Simulation summary

[DD-PBE0 on HSE06 geometries] silicon-I, defect pair of an interstitial Ni atom and a substitutional Zn atom, charge -1, spin 1/2, about Cs symmetry, nucleus: Si with 1 Ni at 2.30 Å and 4 Si at 2.35 to 2.45 Å, 2.3 Å from the atom with the most spin (remark: the isotropic part lacks core polarization): A_iso(²⁹Si) = -6.12 MHz, b(²⁹Si) (A∥ = a + 2b) = -8.31 MHz
[optB88-vdW//rev-vdW-DF2] surface reaction SiH₂I₂* → SiH₂I* + I* on CsCl-type RuSi (110), Ru/Si-terminated, carrying 12.3 F per nm² beforehand, supercell area of 0.97 nm² (remark: the same calculation in rev-vdW-DF2 missed its lab check on clean surfaces' barriers; the surface itself rearranges; the layer rearranges into a lower form than its reference; an adsorbed state may be short-lived; it may split as it lands; the layer has a lower arrangement that the search missed; counts from the reactant's rearranged layer; the top may be too high, as its layer is in a higher form than the reactant's; may include a further rebuilding of the surface; only an estimate, as no saddle converged; further bonds break past the saddle): activation energy from the adsorbed reactant = 1.59 eV
[LAK on r²SCAN geometries] amorphous phase of InGaZnO₄ (3 K/ps quench), In atom (neighbours O at 2.07, 2.11, 2.13, 2.20, 2.39 and 2.40 Å; nearest metal Zn at 2.84 Å; 5.5 Å from the defect) at an O vacancy with one H 2.8 Å away (charge 0; as H on metal; the missing O was bonded to 1 Ga and 3 Zn; the metals nearest to the vacant site are Zn at 1.9 Å, In at 2.2 Å, Zn at 2.6 Å, Zn at 2.7 Å and Zn at 3.1 Å) (remark: a learned potential made the glass; it may ionize in a larger cell; this form is never the stable one in HSE06): s-channel spin population in the atom's projector augmented-wave sphere = 0.002 electrons, p-orbital spin population in the atom's PAW sphere = 0.001 electrons, net spin of d character in the atom's projector augmented-wave sphere = 0.000 electrons
[r²SCAN ΔSCF on r²SCAN+rVV10 geometries] AlN(10-10), with one F on each top Al and one H on each top N, N atom (bonded to 2 C and Hf, and to Al of the surface) of intact adsorbed Hf(NMe2)4, adsorption density 1.08 nm⁻² (remark: its lab check passed, but had no case like this): EB(N 1s) (adsorbate-free surface E_vac = 0, calibrated to one experimental line) = 404.05 eV, N 1s chemical shift referenced to the substrate's own N 1s line = 0.61 eV, N 1s initial-state shift vs. the substrate line = 0.17 eV, core-hole screening contribution to the N 1s BE shift relative to the substrate signal = 0.44 eV
[binary-encounter-Bethe (BEB) theory on G0W0 levels//ωB97X-D3(BJ)] gaseous BH(OH2), name: aquahydridoboron (remark: this method missed its lab check; a structure keeps a stray imaginary mode): maximum total ionisation cross section by electron impact = 6.08 Å²
[RPBE//r²SCAN+rVV10] clean (110) surface of InAs, etch step (*AsF)(*F)2InF → the surface without it + InF3(g) (InF3 leaving; once the site has reacted with 3 F2), 1.57 nm² supercell (remark: not checked against measurements): overall reaction energy to the desorbed products = 0.88 eV, energy change on desorption of the gaseous product = 0.89 eV
[DD-PBE0 on HSE06 geometries] monoclinic hafnium dioxide, defect pair of a W dopant on a Hf site and a Sc dopant on a Hf site, charge -1, spin 1, about C1 symmetry, nucleus: Hf with 7 O at 2.04 to 2.24 Å, 3.41 Å from the atom with the most spin: ∫(ρ↑ − ρ↓) dV over the atom's Voronoi cell = 0.003 electrons
[PBEsol on HSE06 geometries] beta-gallia (C2/m), defect pair of an interstitial Li atom and a N dopant on an O site, charge +1, spin 1/2, on the O site with 3 Ga at a mean 1.87 Å, about C1 symmetry, nucleus: Ga with 3 O at 1.83 to 1.86 Å and 1 N at 1.89 Å, 1.89 Å from the atom with the most spin: ⁶⁹Ga nuclear quadrupole coupling eQV_zz/h = 18.1 MHz, ∫(ρ↑ − ρ↓) dV over the atom's Voronoi cell = 0.001 electrons
[HSE06-D3(BJ)//r²SCAN+rVV10] OH-terminated α-cristobalite SiO₂(101) with 4.9 OH nm⁻² as single silanols, reaction O-B(OMe)2* + H2O → O-B(OH)(OMe)* + MeOH (co-reactant's ligand exchange; following O-H* + B(OMe)3 → O-B(OMe)2* + MeOH; the grafted B is bonded to one O of the surface), cell area 1.63 nm² (remark: r2SCAN+rVV10 missed its lab check on barriers; a higher saddle may lie on the way): activation energy from the adsorbed state = 0.90 eV, TS energy relative to isolated reactants = 0.16 eV, reverse activation barrier Ea,r with respect to the adsorbed products = 0.59 eV, overall barrier for reaction and desorption, taken as the largest uphill energy difference from any earlier to any later state = 1.03 eV
[HSE06 on r²SCAN+rVV10 geometries] strontium and molybdenum co-doped ZrO₂, antipolar orthorhombic phase (Pbca), at 3.12% and 3.12% of cation sites, respectively, unstressed, disorder represented by a single Zr₃₀SrMoO₆₄ quasirandom cell (remark: not checked against measurements): energy difference from the polar Pca2_1 phase, E − E(Pca2_1) = -6.2 meV per formula unit
[DD-PBE0 on HSE06 geometries] monoclinic ZrO2 (P21/c), Ir on Zr's site, charge +3, spin 2, about C1 symmetry, nucleus: O with 3 Zr at 2.17 to 2.24 Å, 2.92 Å from the atom with the most spin: ¹⁷O A_iso = -10.6 MHz, axial component of the ¹⁷O hyperfine tensor, (A∥ − A_iso)/2 = -29.9 MHz, ¹⁷O quadrupole coupling constant = -12.8 MHz, ∫(ρ↑ − ρ↓) dV over the atom's Voronoi cell = 0.780 electrons
[optB88-vdW on rev-vdW-DF2 geometries] bare (100) surface of ZrN, ordered monolayer of the carboxylic acid C9H18O2 (R-COOH → RCOO* + ½ H2, R = octyl), grafting density 3.82 molecules/nm², 2 per simulation cell (remark: this kind of calculation missed its lab check; such changes were mostly too negative; noisy by about 0.05 eV): ΔΦ = 0.20 eV
[PBEsol on HSE06 geometries] alpha-Al2O3 (R-3c), Hf on Al's site next to Zn on Al's site, charge +1, spin 1/2, about C1 symmetry, nucleus: Hf with 6 O at 1.99 to 2.09 Å, part of the defect, 3.98 Å from the atom with the most spin (remark: HSE06, which gave the structure, may spread the hole too far; the isotropic part lacks core polarization): ¹⁷⁷Hf Fermi contact hyperfine interaction = -3.94 MHz, dipolar ¹⁷⁷Hf hyperfine coupling constant T (A∥ = a_iso + 2T) = 0.31 MHz
[HSE06] W on the Si site near the interface of SiO₂ on Si₃N₄, d = 1.2 Å from interface 2 into a-SiO₂, first shell 1 N / 3 O (remark: one site in one model; this method missed its lab check): trap energy ET − EV for the +1/0 transition, with respect to the a-Si₃N₄ valence band = 1.77 eV, energy from the +1/0 transition level up to the amorphous Si₃N₄ CBM = 2.68 eV, trap energy ET − EV for the +1/0 transition, with respect to the a-SiO₂ valence band = 4.10 eV, energy from the +1/0 transition level up to the amorphous SiO₂ CBM = 3.37 eV
[HSE06 ΔSCF on r²SCAN geometries] amorphous In-Ga-Zn oxide (In:Ga:Zn = 2:3:1), hydroxyl's O at interstitial H (charge -1; with two electrons trapped on metals) (remark: a learned potential made the glass; some sites may ionize in a larger cell; some sites aren't minima in HSE06; some sites include a lasting rearrangement of the glass; most sites are probably less stable than at charge +1): O 1s XPS BE shift variability between sites (1 SD, n = 34) = 0.50 eV
[r²SCAN+rVV10] initially bare Mo(100), after adsorbing 10.1 Br per nm², reaction HBr(g) → Br(surface) + 1/2 H2(g), 0.79 nm² cell (remark: this method missed its lab check; r2SCAN+rVV10's magnetism here may be an artefact): ΔEr averaged over coverage from 0 to this value = -2.12 eV